compound	case	theory	remark	result
amorphous SiO2 with 4.1 OH per nm²	etch step (*O)SiF3 + H2O(g) → *OH + SiF3(OH)(g) (H2O breaking the last Si-O back bond; once the site has reacted with 2 HF), at a site where one Si atom starts bonded to F at 1.56, F at 1.57, F at 1.57, O at 1.60 Å, 1.45 nm² cell	ωB97M-V//r2SCAN+rVV10 with a CCSD(T) cluster correction	r2SCAN+rVV10 missed its lab check on barriers; one patch of a glass that a learned potential made; one site of one small amorphous model; the surface is metastable, as it has a lower form	energy barrier from the adsorbed state 1.27 eV; transition-state energy relative to the separated reactants 0.88 eV; ETS − E_products(ads) 1.16 eV
Si(110), with one H on each top Si atom	etch step (*Si)(*SiH)SiF2 + HCl(g) → (*Si)SiClF2 + *SiH2 (HCl breaking the Si-Si chain bond; once the site has reacted with 1 HF), 1.25 nm² cell	HSE06-D3(BJ)//r2SCAN+rVV10	r2SCAN+rVV10 missed its lab check on barriers	activation energy Ea with respect to the adsorbed reactant state 1.44 eV; transition-state energy relative to the separated reactants 1.21 eV; reverse barrier 1.21 eV
amorphous HfO2 with 6.7 OH per nm²	reaction O-H* + Hf(OtBu)4 → O-Hf(OtBu)3* + tBuOH (Hf(OtBu)4 = tetrakis(tert-butoxo)hafnium) at a full inhibitor layer of trimethoxy(propyl)silane (bound by Si(nPr)(OMe)3 + H* → SiC5H13O2* + CH4O; 2.5 per nm²), 1.19 nm² cell	ωB97M-V//r2SCAN+rVV10	not checked against measurements; crowded by its periodic images; from a constrained structure, not a true saddle; one patch of a glass that a learned potential made	reaction barrier from the adsorbed state 4.22 eV
otherwise hydrogen-terminated Si(001) 2x1 surface	reaction GeH4(g) → GeH3* + H* (dissociative adsorption) at the two atoms of one dimer (bare Ge and bare Ge), A = 2.36 nm² per surface cell	ωB97M-V//r2SCAN+rVV10	r2SCAN+rVV10 missed its lab check on barriers	energy barrier measured from the adsorbed state 0.76 eV; transition-state energy relative to the separated reactants 0.37 eV; reverse barrier 2.44 eV; ΔE‡_overall, largest rise from any state to a subsequent one 0.76 eV
hydroxylated (0001) surface of α-Al2O3 with a bridging OH density of 15.3 nm⁻²	reaction O-H* + SiHCl3 → O-SiHCl2* + HCl (first ligand exchange), A = 1.37 nm² per surface cell	r2SCAN+rVV10	this method missed its lab check on barriers	energy barrier measured from the adsorbed state 0.53 eV; transition-state energy relative to the separated reactants 0.07 eV; overall activation energy, largest rise from any state to a later one, with desorption included 0.67 eV